Simulation summary

DFT (PBEsol) predicts that In at the Zr position in baddeleyite (ZrO2) (charge -1) has a d(In–O) for the 7th nearest O atom of 2.37 Å and a spring constant along the line from indium to the 7th closest oxygen atom of 0.2 eV/Å².
DFT (r2SCAN) gives In at the Ge position in rutile GeO2 (charge -1) an In–O distance to the 6 nearest O neighbors of 2.07 Å and an In–O bond-stretching force constant (6 nearest O neighbours) of 10.4 eV/Å².